trigonal NbTa₄Zr [P-3m1]
functional: r2SCAN
average Bader volume of Zr: 15.1 Å3
average Bader volume of Ta: 19.8 Å3
average Bader volume of Nb: 18.0 Å3

YSc2SnC [P4/mmm]
functional: r2SCAN
average Bader volume of Y: 15.6 Å3
average Bader volume of Sc: 12.3 Å3
average Bader volume of Sn: 42.0 Å3
average Bader volume of C: 18.6 Å3

hexagonal CuEr₃SiS₇ [P6₃]
functional: r2SCAN
average Bader volume of Er: 14.8 Å3
average Bader volume of Cu: 12.5 Å3
average Bader volume of Si: 5.3 Å3
average Bader volume of S: 24.7 Å3

tetragonal ZnVTi₂C [P4/mmm]
functional: r2SCAN
average Bader volume of Ti: 10.8 Å3
average Bader volume of V: 12.4 Å3
average Bader volume of Zn: 21.7 Å3
average Bader volume of C: 13.1 Å3

YPd2 [P6/mmm]
functional: r2SCAN
average Bader volume of Y: 15.3 Å3
average Bader volume of Pd: 22.5 Å3

monoclinic Sc₄PTe₂S [P2/m]
functional: r2SCAN
average Bader volume of Sc: 11.6 Å3
average Bader volume of P: 28.5 Å3
average Bader volume of Te: 35.9 Å3
average Bader volume of S: 26.4 Å3

MgAg4Sb [C2/m]
functional: r2SCAN
average Bader volume of Mg: 6.6 Å3
average Bader volume of Ag: 20.5 Å3
average Bader volume of Sb: 25.5 Å3

orthorhombic Sr₃Si₅ [Fdd2]
functional: r2SCAN
average Bader volume of Sr: 20.0 Å3
average Bader volume of Si: 29.0 Å3